Q: What does PBEsol give for the Ru2Si (001) surface (Pnma, #62) (slab thickness = 7.4 Å)?
A: The density of states within about 0.2 eV of the Fermi level is 0.977 states/eV per atom.

Task: estimate the PBE result for the VMnP (100) surface (P4/nmm, #129) (slab thickness = 6.9 Å) (remark: doubtful).
Answer: density of states within about 0.2 eV of the Fermi level 0.876 states/eV per atom, spin polarisation near the Fermi level -11.36 % and largest spin moment on one atom 2.892 μB

Task: estimate the LDA result for the ZrTi2N3 (10-10) surface (P-3m1, #164) (slab thickness = 10.6 Å).
Answer: density of states within about 0.2 eV of the Fermi level 0.496 states/eV per atom

Task: estimate the PBE result for NiHg2CdPb2 (R-3m, #166).
Answer: density of states within about 0.2 eV of the Fermi level 0.464 states/eV per atom

Task: estimate the PBEsol result for the (0001) surface of hcp Pb (P63/mmc) (14.6 Å film).
Answer: density of states within about 0.2 eV of the Fermi level 0.669 states/eV per atom

Q: What does LDA give for Au3In (Pmmn)?
A: The density of states within about 0.2 eV of the Fermi level is 0.308 states/eV per atom.

Q: What does r2SCAN give for the (001) surface of NiSi (nickel monosilicide) (Pmmn, #59) (slab thickness = 18.7 Å)?
A: The density of states within about 0.2 eV of the Fermi level is 0.332 states/eV per atom.

Q: What does RPBE give for the CoCuGaAs (010) surface (Pmn21, #31) (slab thickness = 17.3 Å)?
A: The density of states within about 0.2 eV of the Fermi level is 0.541 states/eV per atom.

Task: estimate the PBE result for the Mn3Ir (10-10) surface (P63/mmc, #194) (slab thickness = 8.9 Å) (remark: doubtful).
Answer: density of states within about 0.2 eV of the Fermi level 1.017 states/eV per atom

Task: estimate the PBE result for a (010) film of NbMo (approximately 9 Å thick, {110} in cubic notation).
Answer: density of states within about 0.2 eV of the Fermi level 0.959 states/eV per atom

Task: estimate the LDA result for the Ca2GaSn (010) surface (Amm2, #38) (slab thickness = 4.5 Å).
Answer: density of states within about 0.2 eV of the Fermi level 0.616 states/eV per atom

Task: estimate the LDA result for the L12 PtNi3 (111) surface (slab thickness = 6.2 Å).
Answer: density of states within about 0.2 eV of the Fermi level 1.903 states/eV per atom, spin polarisation near the Fermi level -71.02 % and largest spin moment on one atom 0.752 μB

Task: estimate the r2SCAN result for orthorhombic NiGe (Pnma).
Answer: density of states within about 0.2 eV of the Fermi level 0.305 states/eV per atom

Q: What does LDA give for the NiAgIn (11-20) surface (P3m1, #156) (slab thickness = 4.4 Å)?
A: The density of states within about 0.2 eV of the Fermi level is 0.664 states/eV per atom.

Q: What does LDA give for the (001) surface of Cu2Sb (dicopper antimonide) (P4/nmm, #129) (slab thickness = 12.3 Å)?
A: The density of states within about 0.2 eV of the Fermi level is 0.407 states/eV per atom.

Task: estimate the PBEsol result for WC-type TaC (P-6m2).
Answer: density of states within about 0.2 eV of the Fermi level 0.805 states/eV per atom and mean Fermi velocity 3.766 10⁵ m/s

Task: estimate the vdW-DF result for a sheet of NbSSe (R3m, #160) (thickness of 2 layers).
Answer: density of states within about 0.2 eV of the Fermi level 0.920 states/eV per atom

Task: estimate the PBEsol result for the (100) surface of Ta2NbC3 (C2/m) (6.7 Å film).
Answer: density of states within about 0.2 eV of the Fermi level 0.322 states/eV per atom

Q: What does r2SCAN give for a sheet of 1T-tantalum diselenide (1L)?
A: The density of states within about 0.2 eV of the Fermi level is 0.563 states/eV per atom.

Q: What does optB88-vdW give for the LiRuGa2 (110) surface (Fm-3m, #225) (slab thickness = 10.7 Å)?
A: The density of states within about 0.2 eV of the Fermi level is 0.466 states/eV per atom.

Task: estimate the PBE result for the β-tin (110) surface (I41/amd, #141) (slab thickness = 10.5 Å).
Answer: density of states within about 0.2 eV of the Fermi level 0.551 states/eV per atom

Q: What does PBEsol give for In2NAs (P3m1, #156)?
A: The density of states within about 0.2 eV of the Fermi level is 0.190 states/eV per atom and the mean Fermi velocity is 3.884 10⁵ m/s.

Task: estimate the vdW-DF result for the PdNiSi2 (010) surface (Pmn21, #31) (slab thickness = 5.4 Å).
Answer: density of states within about 0.2 eV of the Fermi level 0.720 states/eV per atom

Task: estimate the PBEsol result for L12 Ni3Fe (Pm-3m).
Answer: density of states within about 0.2 eV of the Fermi level 0.757 states/eV per atom, spin polarisation near the Fermi level -58.88 % and largest spin moment on one atom 2.828 μB
In experiments on it, the ordered moment is 2.97 μB (Cu3Au type (L1_2), for Fe, 298 K, neutron diffraction and magnetization).